DFT results

We ran PBE0-D3(BJ)//ωB97X-D3(BJ) on dissociative electron attachment to gas-phase GaF2Br yielding GaF2⁻ + Br (remark: not checked against measurements) and found that its 0 K thermochemical limit for the reaction is 0.73 eV.
When an O atom (bonded to 1 P at 1.61 Å and 1 Si at 1.62 Å with an angle of 143°; bonded to the added P; 4.2 Å into the amorphous SiO2 from the interface) at a Si dangling bond (backed by three O) with P in place of the Si (charge 0; 3.1 Å into the amorphous SiO2 from the interface) in a stack of Si(001)–SiO2 interface is calculated with HSE06 ΔSCF (remark: atoms' shifts narrowly missed their lab check; one small model of the interface), the O 1s BE shift vs. the same atom without the defect is 0.07 eV.
We ran r²SCAN on interstitial H near the interface of amorphous HfO2 on amorphous Al2O3 (0.8 Å into the amorphous Al2O3 from interface 2, bonded to 1 O at charge +1, bonded to 2 Hf at charge -1) (remark: one site in one model; a metastable level in HSE06; the H stays a proton, with its electrons on the stack's own atoms; a charge may be bound only by the small cell; its depth differs with its charge; the same calculation in HSE06 missed its lab check) and found that its thermodynamic transition level ε(+1/0) relative to the valence band maximum of amorphous HfO2 is 4.10 eV.
We ran DD-PBE0 on HSE06 geometries on an oxygen–zinc divacancy (Vac_O–Vac_Zn) in monoclinic indium gallium zinc oxide (InGaZnO4) (space group P2/m) (Ga and Zn ordered in rows, charge +1, spin 1/2, on the O site with 2 Ga and 2 Zn at a mean 1.99 Å, about C1 symmetry, nucleus: Ga with 4 O at 1.84 to 1.96 Å, 3.84 Å from the atom with the most spin) (remark: the sign means little, as η is near 1) and found that its ⁶⁹Ga quadrupolar coupling constant C_Q is 20.6 MHz.
When solid Zn2(C8H18NO)2(Et)2 (C8H18NO has SMILES CC(CN(C)C)C(C)(C)[O-]) (molecular crystal, space group P21/c, 2 formula units per primitive cell) is calculated with rev-vdW-DF2 (remark: this method missed its lab check on differences between like compounds; melting and decomposition are ignored; this method overstates metal-organics' vapor pressures, on average over tenfold; this functional's sublimation energies depend on the pseudopotentials), the decadic logarithm of the saturation pressure p_sat in Pa at 25 °C is -5.7, the decadic logarithm of the saturation pressure p_sat in Pa at 125 °C is 0.3, the decadic logarithm of the saturation pressure p_sat in Pa at 175 °C is 2.2, the decadic logarithm of the saturation pressure p_sat in Pa at 225 °C is 3.8 and the T_sub at a vapor pressure of 1 Torr is 445 K.
When Ti(CH3CH(CH2)CH3)(CH3)Cl2* dissociation to Ti(CH3)Cl2* and CH3CH(CH2)CH3* on Al-terminated Al3Ti(110) is calculated with harmonic transition-state theory on optB88-vdW//rev-vdW-DF2 (remark: the same calculation in rev-vdW-DF2 missed its lab check on barriers), the base-10 logarithm of the forward reaction rate constant in s⁻¹ at 200 °C is 8.4, the base-10 logarithm of the forward reaction rate constant in s⁻¹ at 300 °C is 9.4, the base-10 logarithm of the forward reaction rate constant in s⁻¹ at 400 °C is 10.1 and the log10 k_b (s⁻¹ per site, unit coverages) at 300 °C is 10.0.
We ran r²SCAN on the V-on-Ge substitutional defect at the (0001)-plane I3 (T2) SF in hexagonal germanium (Ge) (space group P63/mmc) (charge +1) (remark: the charge may not stay on the guest) and found that its magnetic moment of V at the site nearest the fault plane is 2.06 μB and its μ(V) far from the fault is 2.06 μB.
When polar orthorhombic (Pca21) HfO2 with Sc on 3.12% of the cation sites and F on 1.56% of the anion sites (stress-free, one quasi-random Hf31ScO63F cell, uniform polarization reversal with the polar and spacer layers swapping roles) is calculated with r²SCAN (remark: not checked against measurements), the energy difference between the reversed and initial states at fixed dopant positions is 15.9 meV per formula unit and the spontaneous polarisation along c, taken as half the switched charge is 51.1 μC/cm2.
We ran r2SCAN+rVV10//rev-vdW-DF2 on rhombohedral iridium(III) fluoride (IrF3) (space group R-3c) (remark: not checked against measurements) and found that its Gibbs free energy of formation at 200 °C from solid Ir and F2 gas at 1 bar (harmonic approximation) is -1.226 eV/atom, its Gibbs free energy of formation at 300 °C from solid Ir and F2 gas at 1 bar (harmonic approximation) is -1.163 eV/atom and its Gibbs free energy of formation at 400 °C from solid Ir and F2 gas at 1 bar (harmonic approximation) is -1.100 eV/atom.
When an In atom (neighbours O at 2.13, 2.16, 2.28, 2.29 and 2.39 Å; nearest metal Ga at 3.21 Å; 1.94 Å from the defect) with the most spin in its sphere at an O vacancy (charge +1; the missing O was bonded to 3 In and 1 Ga; nearest metals In at 1.9 Å, In at 2.0 Å, Ga at 2.4 Å, In at 2.8 Å and Zn at 3.3 Å) in a-InGaZnO (In:Ga:Zn = 2:1:1) is calculated with HSE06 on r2SCAN geometries (remark: a learned potential made the glass; it may ionize in a larger cell; this form is never the stable one in HSE06), the s contribution to the local spin moment in the PAW sphere is 0.151 electrons, the p component of the local spin magnetization in the PAW sphere is 0.062 electrons and the l = 2 spin population in the atom's PAW augmentation sphere is 0.004 electrons.
We ran HSE06 on r2SCAN geometries on an In atom (bonded to 6 O; to 5 O without the defect; 3.92 Å from the defect) at interstitial H (charge -1; as H on metal; nearest metals Ga at 1.5 Å, In at 2.3 Å, In at 2.5 Å, In at 3.3 Å and Ga at 3.4 Å) in a-InGaO (In:Ga = 3:1) (remark: such values missed their lab check, which had only other elements; a learned potential made the glass; usually not the lowest form at this charge; includes a lasting rearrangement of the glass) and found that its ¹¹⁵In nuclear quadrupole coupling constant (C_Q) is -309 MHz.
When the unimolecular decomposition of TeBr(NH2)(g) to Te(NH2)(g) and Br(g) is calculated with ωB97M-V//ωB97X-D3(BJ) (remark: not checked against measurements), the bond dissociation energy D_0 is 2.18 eV.
When indium incorporated on the hafnium sublattice in monoclinic hafnium dioxide (charge -1, no free-carrier scattering, 1e20 defects/cm³) is calculated with HSE06 (partly with r2SCAN force constants) + T-matrix and Boltzmann transport (remark: the same calculation in r2SCAN missed its lab check on dopants that give free carriers; the defect's scattering is probably a little low; the host's anharmonic force constants fit less well than usual), the mode-averaged phonon-defect scattering rate at 1.5 THz with only the interatomic force constants (IFCs) perturbed is 1.1 ns⁻¹, the mode-averaged phonon-defect scattering rate at 2 THz with only the interatomic force constants (IFCs) perturbed is 3.9 ns⁻¹, the mode-averaged phonon-defect scattering rate at 3 THz with only the interatomic force constants (IFCs) perturbed is 20 ns⁻¹, the mode-averaged phonon-defect scattering rate at 4 THz with only the interatomic force constants (IFCs) perturbed is 21 ns⁻¹, the mode-averaged phonon-defect scattering rate at 6 THz with only the interatomic force constants (IFCs) perturbed is 31 ns⁻¹ and the mode-averaged phonon-defect scattering rate at 8 THz with only the interatomic force constants (IFCs) perturbed is 49 ns⁻¹.
We ran r2SCAN+rVV10 on the reaction Si-O + H2O → Si-OH + H-O of one molecule with one Si-O bond in organosilicate glass (SiCOH) with 25% of its bridges as Si-CH2-Si (Si32C16O48H32 model) (at one 1.63 Å bond picked for a low transition state, with the attacked Si bonded to 3 O and 1 C, and the leaving O to 2 Si at an angle of 138° to the bond, before the molecule comes) (remark: the glass is a bond-switching model) and found that its Bader effective charge of the Si being attacked is 3.14 e and its Bader charge on the leaving O atom is -1.64 e.
We ran r2SCAN+rVV10 on ZnCl2 adsorbed on the hydroxylated (0001) surface of α-Al2O3, with 15.3 bridging OH groups per nm² (coverage 0.73 per nm², intact) and found that its shortest Zn-O bond length between adsorbate and surface is 2.06 Å, its O-H(surf)···Cl hydrogen bond length (shortest, H···Cl) is 2.06 Å and its largest Δd(Zn-Cl) on adsorption is 0.139 Å.
We ran BEEF-vdW on rescaled rev-vdW-DF2 geometries on As in place of one Ru atom 4.2 Å below the Ru(0001) surface (remark: the same calculation in rev-vdW-DF2 missed its lab check on pure metals) and found that its substitutional incorporation energy (As source: gaseous AsH3 minus 3/2 H2, Ru sink: crystalline Ru) is 0.06 eV.
We ran r2SCAN+rVV10 on the reaction Si-H* + Hf(NEt2)4 → Si-Hf(NEt2)3* + HNEt2 (ligand exchange on a hydrogen-ended surface) on Si(100)-2×1 with both atoms of every dimer capped by a single H (1.18 nm² cell) and found that its r(Hf-Si), bond formed, in the product geometry is 2.78 Å.
We ran ωB97M-V//ωB97X-D3(BJ) on the gas-phase dissociative ionization e⁻ + GaMe(OH) → Ga(OH)⁺ + CH3 + 2 e⁻ (remark: not checked against measurements) and found that its 0 K thermochemical limit for the reaction is 10.48 eV.
When MoCl5 adsorbed on a full inhibitor layer of trimethoxy(propyl)silane (bound by Si(nPr)(OMe)3 → SiC5H13O2* + CH3O*; 1.3 per nm²) on bare (001) face of TiSi2 in the C54 structure (Strukturbericht notation) (1.57 nm² cell, gas at 10 Pa) is calculated with transition-state theory on optB88-vdW//r2SCAN+rVV10 (remark: not checked against measurements; the inhibitors move aside, over an unknown barrier; the slab has a lower form; with estimated vibrations), the log10 θ_eq of the intact molecule at 400 °C, neglecting reactions is 0.0.
When an In atom (bonded to 5 O; 3.50 Å from the defect) at interstitial H (charge -1; as a hydroxyl; nearest metals Zn at 2.3 Å, Ga at 2.5 Å, Zn at 2.6 Å, In at 2.8 Å and Zn at 2.9 Å) in a-InGaZnO (In:Ga:Zn = 4:2:3) is calculated with r²SCAN (remark: not checked against measurements; a learned potential made the glass; it may ionize in a larger cell; metals trap two of the electrons, and in HSE06 such forms are almost never as stable as charge +1; includes a lasting rearrangement of the glass; without the cell's charged background, about 0.2 eV higher per unit of positive charge; with the core hole its sign may differ), the In 1s BE shift (initial state only) vs. mean In BE of the defect-free film is 0.15 eV and the In 1s binding energy shift in the initial-state approximation, relative to the same atom without the defect is 0.14 eV.
When lanthanum incorporated on the gallium sublattice in α-gallia is calculated with HSE06, the r_min(La–O), charge state q = +3 is 2.21 Å, the lanthanum displacement from the lattice site in the +3 charge state is 0.63 Å, the r_min(La–O), charge state q = +1 is 2.19 Å, the lanthanum displacement from the lattice site in the +1 charge state is 0.51 Å, the r_min(La–O), charge state q = 0 is 2.18 Å and the lanthanum displacement from the lattice site in the 0 charge state is 0.49 Å.
When Fe substituting for Al at an IDB*-type inversion domain boundary on (10-10) in hexagonal aluminium nitride (AlN) (space group P63mc) (charge 0) is calculated with HSE06 on r2SCAN geometries (remark: not checked against measurements), the ΔE_seg (site adjacent to the fault plane, nearest position, negative = segregation favored) is -0.019 eV.
We ran ωB97M(2)//PBE0-D3(BJ) on the gas-phase reaction IrCp(chd) → Ir(chd) + Cp (chd: 1,3-cyclohexadiene) (remark: not checked against measurements) and found that its ΔH_diss(298 K) of the bond is 560.2 kJ mol⁻¹.
We ran CCSD(T)//ωB97X-D3(BJ) on the abstraction reaction TiI4 + H → TiI3 + HI in the gas phase (remark: the same calculation in ωB97M-V missed its lab check on transition metals' reaction enthalpies) and found that its molar reaction enthalpy Δ_rH at T = 298 K is -49.8 kJ mol⁻¹.
We ran harmonic transition-state theory on rev-vdW-DF2 on dissociation of adsorbed Si2 into 2 adsorbed Si atoms on Ir(111) (remark: this method missed its lab check on barriers; an earlier saddle may be higher; a reactant or product has no intact minimum) and found that its log10 k_b (s⁻¹ per site, unit coverages) at 300 °C is 9.9.
When the gas-phase ion-pair formation e⁻ + CH2OH → HCHO⁺ + H⁻ + e⁻ (parent molecule: hydroxymethyl radical) is calculated with r2SCAN-D4//ωB97X-D3(BJ) (remark: not checked against measurements), the 0 K thermochemical limit for the reaction is 11.33 eV.
We ran r2SCAN on r2SCAN+rVV10 geometries on a free-standing (110) film of 8 cation layers cut from monoclinic (P21/c) ZrO2 (with 5 H2O taken up on each face per 39 Å² cell) (remark: not checked against measurements) and found that its energy measured from the monoclinic (P21/c) bulk and a reservoir of free H2O at 0 K is -252.8 meV per cation.
We ran r²SCAN on an O atom (bonded to 4 In; 2.66 Å from the defect) at an O vacancy holding one H (charge +1; as H on metal; the missing O was bonded to 3 In; nearest metals In at 2.3 Å, In at 2.7 Å, In at 2.8 Å, In at 2.8 Å and In at 3.6 Å) in In2O3 in the amorphous phase (remark: such values missed their lab check; a learned potential made the glass) and found that its ¹⁷O quadrupole coupling C_Q (eQV_zz/h) is 2.24 MHz and its quadrupolar asymmetry is 0.70.
We ran HSE06 on Sc-for-W substitution in a freestanding 2H-phase WSe2 monolayer (remark: a lower bound, as the guest's own compounds aren't counted; not checked against measurements) and found that its E_form (neutral, W-rich, hcp Sc reservoir) is -0.36 eV and its E_form (neutral, Se-rich, hcp Sc reservoir) is -2.31 eV.
When a Zn atom (with a share of the trapped electrons; neighbours O at 1.94, 1.97 and 1.99 Å; nearest metal Ga at 2.49 Å; 2.74 Å from the defect) at interstitial H (charge -1; as a hydroxyl; nearest metals Ga at 2.5 Å, Ga at 2.5 Å, Zn at 2.6 Å, Zn at 2.7 Å and Ga at 3.1 Å) in amorphous Ga-Zn oxide (Ga:Zn = 2:1) is calculated with LAK ΔSCF on r2SCAN geometries (remark: not checked against measurements; a learned potential made the glass; metals trap two of the electrons, and in HSE06 such forms are almost never as stable as charge +1; includes a lasting rearrangement of the glass; without the cell's charged background, about 0.2 eV higher per unit of positive charge), the Zn 2p binding energy relative to the average for zinc in the defect-free film is 0.09 eV.
We ran r2SCAN on rescaled PBEsol geometries on a free-standing (111) slab, 0.23 nm thick, of cubic platinum (Pt) (space group Fm-3m) (1 atomic layer, 300 K, current along [10-1]) (remark: not checked against measurements) and found that its width-normalized ballistic conductance at ΔE_F = -0.2 eV is 9.14 G₀/nm, its width-normalized ballistic conductance at ΔE_F = -0.1 eV is 8.43 G₀/nm, its width-normalized ballistic conductance at ΔE_F = +0.1 eV is 7.24 G₀/nm and its width-normalized ballistic conductance at ΔE_F = +0.2 eV is 6.36 G₀/nm.
We ran HSE06 on hexagonal Laves phase TaCr2 (r2SCAN structure) and found that its product of bulk resistivity and electron mean free path for current along a, with constant mean free path is 14.8 ×10⁻¹⁶ Ω m², its c-axis ρ₀λ figure of merit in the constant-mean-free-path approximation is 10.8 ×10⁻¹⁶ Ω m² and its product of bulk resistivity and electron mean free path ρ_0λ (constant λ, conductivity averaged over directions) is 13.2 ×10⁻¹⁶ Ω m².